{"formula": "AlFe₆Nb₅", "sg": "Immm", "xc": "r2SCAN meta-GGA", "V/N [Å3/atom]": 14.1}
{"formula": "RuTiY₂Si₂", "sg": "P-4m2", "xc": "r2SCAN meta-GGA", "width of the energy range where the principal components of Re ε differ in sign [eV]": 0.00, "average imaginary part of the interband relative permittivity (800–2500 nm)": 29}